trigonal Nb2N in P-31m, #162, osmium replacing nitrogen, lowest-energy inequivalent site | RPBE on r²SCAN geometries (remark: not checked against measurements) | solution energy of Os relative to bulk Os and N2: 6.69 eV
gaseous SiCl3(NH3), name: amminetrichlorosilicon | binary-encounter-Bethe (BEB) theory on Hartree-Fock orbitals with an ωB97M-V threshold (remark: this method missed its lab check) | σ_max (total electron-impact ionization): 15.4 Å²